DFT results

formula & symmetry & system & theory & result \\
\hline
Ca$_{3}$P$_{2}$ & P$\bar{3}$m1, no. 164 & (0001) face & DFT-r2SCAN & specific surface energy 0.55 J m-2 \\
Zr$_{2}$Fe$_{3}$Al & P6$_{3}$/mmc, no. 194 & - & DFT-r2SCAN & energy of the FM state above the lowest magnetic order (collinear or noncollinear) 15 meV per magnetic atom \\